Calculated properties

Calculations on the reaction Si2H6* → 2 SiH3* on Si-terminated CoSi2(111) precovered with 6.3 CH2CHCH2 per nm² (1.12 nm² cell) with RPBE//rev-vdW-DF2 (remark: the surface itself rearranges; the search may have missed a lower arrangement of the layer; no saddle, and the path may rise further; the reactant is unbound in this method, so this means little) yield a maximum energy along the proposed reaction path, relative to the adsorbed reactant of 2.93 eV.
Calculations on the reaction MoO2(acac)2* → MoO2(acac)* + acac* on Mo(110) precovered with 3.4 C2H5 per nm² (1.75 nm² cell, acac: acetylacetonate) with rev-vdW-DF2 (remark: this method missed its lab check on clean surfaces' barriers; the barrier may be far too high, as the path may not begin at the reactant's lowest pose; the barrier may be far too high, as the top wasn't joined to the reactant; no saddle, as the path falls straight to the products) yield a maximum energy along the proposed reaction path, relative to the adsorbed reactant of 0.58 eV and a barrier along the proposed path, relative to the gas-phase reactant of -4.46 eV.